DFT results

At the GGA-PBEsol level, C2 Cr1 Ta1(1 1 0) surface (P4/mmm, tetragonal) (8.6-Å-thick slab) shows a N(E) within ~0.2 eV of EF of 0.723 states/eV per atom, a DOS spin polarization near EF of 52.77 % and a largest single-site spin moment (m_max) of 1.675 Bohr magnetons. According to r²SCAN, As1 Ga1 Mg1(0 0 1) surface (C2, monoclinic) (7.5-Å-thick slab) has a N(E) within ~0.2 eV of EF of 0.049 states/eV per atom. According to PET-MAD-S 1.6 (machine-learned potential), a substitutional sulfur impurity (SC) (site 1 of 2) in graphite (carbon) (P6₃/mmc, hexagonal) (1 out of 48) (remark: doubtful: it includes the strain energy of another functional's geometry) has a substitution energy of 4.37 eV. According to AK13, Ag1 Ga2 Na1 Te4 (I4̄, tetragonal) has an orientationally averaged electronic relative permittivity εr,∞ of 6.736 and a polarization-averaged long-wavelength refractive index of 2.595.